Calculations on the exchange reaction Ta(CH3)3Cl2(g) + Zn(C2H5)2(g) → Ta(C2H5)(CH3)2Cl2(g) + Zn(C2H5)(CH3)(g) with CCSD(T)//ωB97X-D3(BJ) (remark: not checked against measurements) yield a Δ_rH(298 K) of -14.1 kJ mol⁻¹.
With r2SCAN with semicore states, we obtain for an O atom (bonded to 1 Ga and 2 Zn at 1.86 to 1.92 Å) in amorphous oxide of Ga and Zn in the atomic ratio 1:1 (sample 5, generated by quenching, no defect introduced) (remark: such values missed their lab check; a learned potential made the glass) a ¹⁷O C_Q of 4.74 MHz.